Simulation summary

Task: estimate the r²SCAN result for the F_O–Cl_O center in monoclinic zirconium(IV) oxide (charge +2, on the O site with 3 Zr at 2.05 to 2.16 Å, atom: F with 3 Zr at 2.16 to 2.43 Å, 4 O at 2.54 to 2.63 Å and 1 Cl at 2.71 Å, part of the defect).
Answer: F Bader charge q (ground state) -0.81 e

Task: estimate the r²SCAN+rVV10 result for the reaction RuCpEt(CO)2 → Ru(C5H5)Et(CO)* + CO* (RuCpEt(CO)2 = dicarbonyl(cyclopentadienyl)(ethyl)ruthenium) at a full inhibitor layer of bis(dimethylamino)dimethylsilane (bound by SiMe2(NMe2)2 → SiC6H17N2* + ½ H2; 1.9 per nm²), less one molecule per cell, on Ru(0001) (clean surface) (1.57 nm² cell) (remark: an unconfirmed saddle).
Answer: partial charge of the reacting C atom at the transition state from Bader analysis 0.73 e

Task: estimate the TASK on r²SCAN geometries result for tellurium-doped germanium (Fd-3m) with a substitutional dopant concentration of 3.4×10²⁰ cm⁻³ (0.781 at.%) (periodic array of neutral dopants, at the undoped r2SCAN lattice, no spin-orbit coupling, conduction band edge taken at L) (remark: not checked against measurements; its carriers are neither clearly free nor bound).
Answer: Γ-valley energy relative to the conduction band minimum in the undoped host -0.077 eV, dopant-induced change in the offset of the zone-center conduction valley from the band edge 0.031 eV, energy of the conduction-band valley 0.81 of the way from the zone centre to X in the undoped crystal, measured from the conduction-band edge 0.439 eV and Δ(E_valley − Ec), doped minus undoped, for the CB valley at 0.81 of Γ→X -0.098 eV

Task: estimate the r²SCAN+rVV10//rev-vdW-DF2 result for the reaction Ti(C2H5)CpCl2* → Ti(C2H4)CpCl2* + H* on Al-terminated Al3Ti(110) (remark: this method puts whole depositions too far uphill; a bond is so stretched that an adsorbate may be little more than its pieces).
Answer: reaction energy with each species adsorbed separately 0.49 eV

Q: What does DD-r²SCAN give for Cd on Hf's site in monoclinic HfO2 (P21/c) (net spin 2 μB at charge +2 and 1 μB at charge +1) (remark: the same atoms are lower as another defect; such values missed their lab check)?
A: The effective vibrational energy ħΩ of the charge +2 state along the +2/+1 configuration coordinate is 26 meV, the reorganization energy in charge state +1, from the optimized geometry of charge state +2 is 1.25 eV, the Huang–Rhys factor S for relaxation in charge state +1 from the geometry of charge state +2 is 36, the effective vibrational energy ħΩ of the charge +1 state along the +2/+1 configuration coordinate is 29 meV and the emission FWHM at 0 K for electron capture in charge state +2 is 0.49 eV.

Q: What does r²SCAN+rVV10 give for a 3-atom Mo cluster on α-cristobalite SiO2(101) with 4.9 Si-CH3 per nm² (remark: this method missed its lab check; reactions weren't searched for, so a lower one may exist)?
A: The ΔE (surface-bond-breaking vs lowest-energy intact configuration) is -0.98 eV.

Q: What does r²SCAN-D4//ωB97X-D3(BJ) give for the EI fragmentation Se(OH)₂ + e⁻ → [OH]⁺ + Se(OH) + 2e⁻ (gas phase) (remark: not checked against measurements)?
A: The thermochemical threshold Eth(0 K) is 15.79 eV.

Q: What does DD-PBE0 on r²SCAN geometries give for interstitially incorporated Cu in amorphous TiO₂ (charge +1, mean over cells) (remark: not checked against measurements; a learned potential made the glass)?
A: The Em (10 Å, from lowest-energy site) is 1.17 eV.

Q: What does ωB97M-V//ωB97X-D3(BJ) (ωB97X-V for some structures) give for the gas-phase oxidative addition Ru(PhEt) + H2 → RuH2(PhEt) (PhEt: ethylbenzene) (remark: this method missed its lab check on activation energies; DFT didn't confirm the whole path)?
A: The enthalpy of the transition state at 298 K relative to the separated reactants for step 2 of 2 on the triplet pathway is -61.4 kJ mol⁻¹.

Q: What does HSE06 on r²SCAN geometries give for an O atom (bonded to 2 In and 2 Ga at 1.88 to 2.36 Å) in amorphous 2:2:1 indium-gallium-zinc oxide (defect-free, quenched sample 6) (remark: such values missed their lab check; a learned potential made the glass)?
A: The ¹⁷O quadrupolar coupling constant C_Q is -4.09 MHz.

Q: What does rev-vdW-DF2 give for Al(CH3)3 adsorbed on Al-terminated RuAl(100) precovered with 16.7 F per nm² (1.07 nm² cell) (remark: this method missed its lab check on clean surfaces; the surface itself rearranges; an adsorbed state may be short-lived)?
A: The Ead (negative = bound) is -0.42 eV.

Task: estimate the r²SCAN result for near-interface oxygen vacancy in a-HfO₂/a-InGaZn₄O₇ (5.5 Å into the amorphous HfO2 from interface 2, at a site bonded to 4 Hf) (remark: one site in one model; shallow levels aren't counted; a nearby site is lower; a lower state of another sort isn't counted; a lower structure may be missing).
Answer: lowest-formation-energy charge state across the whole amorphous InGaZn₄O₇ band gap 2 e